Computed values

r2SCAN meta-GGA run on AuLi3 in Pm-3m finished: theoretical energy gap = 0.00 eV
HSE06@PBE run on Ta3NbN4O4 in Cm, +1% biaxial strain in the (001) plane finished: theoretical energy gap = 3.37 eV
WC run on YLuPBi in R3m finished: theoretical energy gap = 0.00 eV
HSE06@PBE run on GeSiO4 in Pmn21 finished: theoretical energy gap = 4.86 eV